Simulation summary

crystal & system & method & remark & result \\
\hline
Co_Si substitutional defect at the coincidence interface formed by the Si-terminated (111) surfaces of CoSi2 and zinc-blende SiC & single antisite per 1.10 nm², domain-matched 9:13 in surface cells, rotated 13.9°, residual strain of 1.5% and 1.5% in the SiC & PBEsol & the same calculation in r2SCAN missed its lab check; an idealized interface, with no sites tried inside the SiC & Rice–Wang change in the work of separation per antisite atom on the CoSi2 fracture surface (negative if embrittling) -1.13 eV \\
C11b MoSi2 with Mo substituted on Si sites at the (114)[1-10] symmetric tilt grain boundary & a single antisite in a boundary cell of area 0.81 nm² & r²SCAN & not checked against measurements; the fracture surfaces are metastable; the host has moments that may be an artifact & Rice-Wang strengthening energy per antisite atom (positive = strengthening, negative = embrittling), antisite atom remaining in its as-cleaved surface site 1.23 eV; change in the work of separation per area (antisite atom left where the cleavage finds it) 0.24 J/m²; free-surface segregation energy from a substitutional site in bulk MoSi2 (negative if bound) (antisite atom left where the cleavage finds it) -1.93 eV \\
Al on the Ni sublattice at the Σ7 (321)[-111] symmetric tilt GB of CsCl-ordered NiAl & a single antisite in a boundary cell of area 0.92 nm² & RPBE & not checked against measurements & change in interfacial cohesion per antisite atom from the Rice-Wang thermodynamic model (negative = embrittling), antisite atom relaxed to its most stable site on either fracture surface -0.38 eV \\